{"formula": "D019 ZrNi3", "sg": "P63/mmc", "case": "Cu substituting for Ni, 1 in 18", "xc": "DFT-PBEsol", "D(E) averaged from about 0.4 eV below to about 0.4 eV above E_F [states/eV per atom]": 0.365}
{"formula": "rhombohedral MoCoNi3Si7", "sg": "R3m, rhombohedral", "case": "neutral point defect Mo(Si) (site 7 of 7), cell size N_atoms = 36", "xc": "DFT-PBEsol", "D(E) averaged from about 0.4 eV below to about 0.4 eV above E_F [states/eV per atom]": 0.460}
{"formula": "trigonal NbSnS4", "sg": "P-3m1, trigonal", "xc": "DFT-PBEsol", "D(E) averaged from about 0.4 eV below to about 0.4 eV above E_F [states/eV per atom]": 0.307}
{"formula": "cubic LiRuIn2", "sg": "Fm-3m, cubic", "xc": "DFT-PBEsol", "D(E) averaged from about 0.4 eV below to about 0.4 eV above E_F [states/eV per atom]": 0.467}
{"formula": "tetragonal Rb2PdAgF6", "sg": "I4/mmm, tetragonal", "case": "neutral point defect V(F), cell size N_atoms = 30", "xc": "DFT-r2SCAN", "remark": "doubtful: this method may have relaxed the cell to another structure than the given one", "D(E) averaged from about 0.4 eV below to about 0.4 eV above E_F [states/eV per atom]": 0.205}
{"formula": "MnCuSb", "sg": "F-43m", "case": "Bi substituting for Sb, 1 in 8", "xc": "DFT-r2SCAN", "remark": "not the ground state", "D(E) averaged from about 0.4 eV below to about 0.4 eV above E_F [states/eV per atom]": 0.310, "spin polarization ratio near the Fermi energy [%]": -3.70, "total spin magnetic moment of the cell [μB]": 37.82, "largest single-site spin moment (m_max) [μB]": 4.257}
{"formula": "trigonal Ta2NbC3", "sg": "P-3m1, trigonal", "xc": "DFT-PBEsol", "D(E) averaged from about 0.4 eV below to about 0.4 eV above E_F [states/eV per atom]": 0.319}
{"formula": "cubic gold", "sg": "Fm-3m, cubic", "xc": "DFT-PBE", "remark": "doubtful", "D(E) averaged from about 0.4 eV below to about 0.4 eV above E_F [states/eV per atom]": 0.353}
{"formula": "rhombohedral AuInTe2", "sg": "R3m, rhombohedral", "xc": "DFT-r2SCAN", "remark": "doubtful", "D(E) averaged from about 0.4 eV below to about 0.4 eV above E_F [states/eV per atom]": 0.195}
{"formula": "tetragonal MgLuIn3Ga3", "sg": "P-4m2, tetragonal", "case": "neutral point defect V(Mg), cell size N_atoms = 32", "xc": "DFT-PBEsol", "D(E) averaged from about 0.4 eV below to about 0.4 eV above E_F [states/eV per atom]": 0.454}
{"formula": "monoclinic NbSSe", "sg": "Pm, monoclinic", "case": "neutral point defect H(i), cell size N_atoms = 36", "xc": "r2SCAN+D3(BJ)", "D(E) averaged from about 0.4 eV below to about 0.4 eV above E_F [states/eV per atom]": 0.518}
{"formula": "SrGa2H2", "sg": "P-3m1", "xc": "rSCAN", "D(E) averaged from about 0.4 eV below to about 0.4 eV above E_F [states/eV per atom]": 0.045}